Calculated properties

- S1 Te3 W2 (space group Pmn21), S_W^{0} defect (next to 6 Te), 24-site supercell: HSE06 calculated E_gap (HOMO-LUMO) 0.000 eV